First-principles data

Compound; Symmetry; System; Theory; Remark; Surface energy per unit area [J m⁻²]
AgCa (001); #63; 13.7 Å thin film; LDA; doubtful: it includes the strain energy of another functional's geometry; 0.9